Calculated properties

| crystal | symmetry | system | method | remark | result |
|---|---|---|---|---|---|
| Ba3PbCl4F4 | P4mm, No. 99 | - | rev-vdW-DF2 | - | theoretical density 5.17 g/cc; energy relative to competing phases 7 meV per atom |
| Ag2CdSiTe4 | I-4, No. 82 | - | HSE06+D3 | - | net magnetization 0.0 μB per atom |
| Ga3O3(PO4) | R3m, No. 160 | (11-20) facet | r²SCAN+rVV10 | - | surface energy 2.1 J/m² |
| kotulskite (palladium monotelluride) | - | wavelength: 800, thickness: 10 | PBEsol | - | lowest principal plasma energy 5.40 eV; middle principal plasma frequency normalised by the highest 0.78; reflectance (800 nm) 75 %; plasmonic FOM (−Re ε/Im ε) at 800 nm 0.99; CIE 1976 lightness (L*) 90; CIELAB red–green component -7 |
| MgZn3Se4 | I-42m, No. 121 | - | an independent-particle absorption spectrum (r²SCAN+rVV10, shifted to G0W0's gap) | - | V-number 16.7; absorption onset (α = 1 μm⁻¹) 3.21 eV; long-wavelength birefringence in the independent-particle approximation 0.000; polarization anisotropy of the absorption onset 0.00 eV; static refractive index in the independent-particle approximation 2.30; independent-particle electronic dielectric constant 5.30 |
| GaAl2As3 | Cc, No. 9 | - | r2SCAN | - | bulk modulus 75 GPa |
| MgCd2ZnTe4 | I-4, No. 82 | - | r2SCAN | - | theoretical bandgap 1.7 eV |
| chalcopyrite magnesium silicon arsenide | - | - | r²SCANh | - | high-frequency dielectric constant ε∞ 8.26; lowest Γ-point optical vibrational wavenumber 88 1/cm; highest phonon frequency at Γ with the non-analytical term correction 423 1/cm |
| NdMg5Sb4 | P-3m1, No. 164 | - | r²SCAN+rVV10 | - | bulk modulus 50 GPa |
| Ca3Mg4In4 | Immm, No. 71 | - | r2SCAN | - | cell volume per atom 27 A^3/atom |
| Y3RuO6 | R-3, No. 148 | - | r2SCAN | - | formation enthalpy -3.1 eV per atom |
| ReAlGe | P4/nmm | - | r²SCAN+rVV10 | - | theoretical density 11.11 g/cc; energy relative to competing phases 32 meV per atom; cohesive energy Ec 5.51 eV per atom |
| scheelite-type lithium lutetium fluoride | - | - | PBE0 | without LO-TO splitting | highest-frequency Γ mode without LO–TO splitting 461 1/cm |
| Tb2MgTiO6 | P21/c | - | r2SCAN | - | G 98 GPa; Young's modulus of elasticity 249 GPa |
| ZrSnO4 | Cmmm, No. 65 | - | r2SCAN | - | LTC in the direction of easiest heat flow at 300 K from the phonon Boltzmann equation at the r2SCAN level 39.16 W m-1 K-1 |
| La3FeO6 | Cmc21 | - | r²SCAN+U+rVV10 | - | cell volume per atom 16 A^3/atom |